Computed values

When orthorhombic CdMgSe2Te2Zn2 (space group Cmm2) is calculated with DFT (PBEsol) (remark: doubtful: it includes the strain energy of another functional's geometry), the mixing energy relative to CdZn3Se2Te2 and CdMg3Se2Te2 in the Cmm2 structure is 6.225 meV per atom.